Q: What does r2SCAN meta-GGA give for Be7Cu5 [R-3m, no. 166]?
A: The volume per atom is 9 Å^3/atom.

Task: estimate the r2SCAN meta-GGA result for lithium niobite [R3m, no. 160].
Answer: rigidity modulus 83 GPa and E 213 GPa

Task: estimate the r2SCAN+U result for CoO2 [C2/m].
Answer: compression modulus 130 GPa

Task: estimate the r2SCAN+DMFT at 600 K with no U on the anions, paramagnetic, at long wavelengths result for MoNbO4 [P-42_1m, no. 113] (double counting: following, bands: r2scan, kelvin: 600, wavelength: 633).
Answer: long-wavelength index of refraction from dynamical mean-field theory 2.95

Task: estimate the G0W0 with spin-orbit coupling result for GeS4Zn2 [I-42m, no. 121].
Answer: theoretical electronic band gap 4.0 eV

Q: What does DFT (PBEsol) give for the C8CaMo2Sc3V2 (10-12) surface [P3m1, no. 156]?
A: The surface energy σ is 2.2 J m-2.

Task: estimate the r2SCAN+rVV10 result for GaIn5O8 [F-43m, no. 216].
Answer: enthalpy of formation -1.7 eV/atom

Q: What does r2SCAN meta-GGA give for Ag4Au5Fe2Ir [P4/mmm, no. 123]?
A: The magnetic moment is 0.0 μB per atom.

Task: estimate the AMSET without the carriers' screening of phonons (r2SCAN's bands fitted to HSE06's, with spin-orbit coupling) result for CuGaSnTe4 [I-4] (temperature: 600, bands: hse06, carriers: electrons, doping: 19).
Answer: AMSET thermopower at n = 10¹⁹ cm⁻³ and T = 600 K -336 μV/K, AMSET-calculated power factor (PF) at 600 K, maximised over electron concentration 22.2 μW/(cm K²), AMSET-calculated best-axis power factor (PF) at 600 K, maximized over electron concentration 28.2 μW/(cm K²), n-type power factor anisotropy at 600 K (AMSET, best-axis peak over worst-axis value at the same doping) 2.7 and maximum n-type thermoelectric figure of merit at 600 K for an assumed κL 0.77

Task: estimate the r2SCAN meta-GGA result for ClISn [P3m1, no. 156].
Answer: enthalpy of formation -0.8 eV/atom

Q: What does r2SCAN meta-GGA give for the GeNiTi half-Heusler (110) surface (ISPIN = 1)?
A: The surface energy σ is 2.4 J m-2.

Q: What does r2SCAN meta-GGA give for AlN2Sc [Pmc2_1, no. 26]?
A: The volume per atom is 12 Å^3/atom.

Q: What does HSE06 hybrid DFT give for SbNOF6 [P1]?
A: The theoretical direct band gap is 5.31 eV.

Q: What does r2SCAN meta-GGA give for Sr2Sn2V4WMoO22 [P1]?
A: The magnetic moment is 0.0 μB per atom.

Q: What does r2SCAN meta-GGA give for PrRe4Si2 [Cmmm]?
A: The enthalpy of formation is -0.5 eV/atom.

Q: What does Meep, on r2SCAN+U with the gap of HSE06 give for MnO5Ti2 [Cmcm, no. 63]?
A: The wire-grid PER at 193 nm is 47.1 dB and the WGP transmittance at 193 nm is 28 %.

Q: What does r2SCAN+rVV10 give for AgAlF5InO [Imma, no. 74]?
A: The crystallographic density Dx is 4.55 g/cm^3, the energy relative to competing phases is 60 meV per atom and the E_coh per atom is 4.61 eV/atom.

Q: What does r2SCAN+rVV10 give for PtS3Si [C2/m, no. 12]?
A: The rigidity modulus is 14 GPa and the E is 37 GPa.

Q: What does r2SCAN meta-GGA give for Th2Si [I4/mcm]?
A: The enthalpy of formation is -0.6 eV/atom.

Task: estimate the Boltzmann equation in r2SCAN result for Hf2In6Li6Ni8Pb2TiZr5 [R3m, no. 160].
Answer: off-diagonal share of the lattice thermal conductivity at room temperature from r2SCAN Boltzmann transport 3.24 %, anisotropy factor κ_lat(max)/κ_lat(min) at room temperature from the BTE with the r2SCAN meta-GGA 1.81, minimum principal component of κph(300 K) from the BTE at the r²SCAN level 3.50 W/(m K), r2SCAN BTE mode-averaged phonon linewidth normalized by frequency at room temperature 0.47 % and direction-averaged lattice contribution to the thermal conductivity at room temperature from Boltzmann transport theory at the r2SCAN level 5.39 W/(m K)

Q: What does perturbation theory (r2SCAN) give for AcC2Co [P4_1, no. 76] (temperature: 600, bands: hse06, carriers: electrons, doping: 19)?
A: The clamped-ion permittivity ε∞ used for AMSET transport calculations is 23.6.

Task: estimate the r2SCAN+rVV10 result for Ge4S6Si [Cc, no. 9].
Answer: volume per atom 24 Å^3/atom

Q: What does r2SCAN+U give for FeGeKNaO4 [I-4, no. 82]?
A: The rigidity modulus is 38 GPa and the E is 96 GPa.

Q: What does r2SCAN+rVV10 give for KNaCu6S4 [Cm]?
A: The enthalpy of formation is -0.5 eV/atom.